HSE06@PBE predicts that NaP2BiSe6 (space group P21) (-1% biaxial strain in the (001) plane) (remark: doubtful: the k-points may have missed a band edge, or a crossing of bands) has a theoretical smallest direct gap of 2.580 eV.
HSE06@PBE predicts that ordered Sn0.5Si0.5C (space group P3m1, No. 156) has a theoretical smallest direct gap of 2.781 eV.
HSE06@PBE predicts that ordered Hf0.5Zr0.5O2 (space group Pc, No. 7) (-0.8% (001) biaxial strain) has a theoretical smallest direct gap of 6.225 eV.
PBE gives Mg4STe3 (space group P-4m2) (+0.75% biaxial strain in the (001) plane) a theoretical smallest direct gap of 2.100 eV.
r²SCAN predicts that ordered Cd0.5Hg0.5Se (space group P3m1, No. 156) (uniaxially strained by +2.4% along [1-100], zero transverse strain) (remark: doubtful: the gap is so narrow that the bands may be crossed or inverted) has a theoretical smallest direct gap of 0.030 eV.
PBE+D3(BJ) predicts that a free-standing 2D crystal of InS has a theoretical smallest direct gap of 1.898 eV.
PBEsol+D3(BJ) predicts that CsKGe2Cl6 (space group P4/mmm) has a theoretical smallest direct gap of 0.490 eV.
HSE06@PBE predicts that PbZrO3 (space group I4/mcm, No. 140) has a theoretical smallest direct gap of 3.301 eV.